Formula & Space group & Case & Theory & Surface energy per unit area [J/m2] \\
\hline
Ba3Sr2In4(10-11) surface & P-3m1 & 18.4 Å film & MACE-MPA-0 (machine-learned potential) & 0.44 \\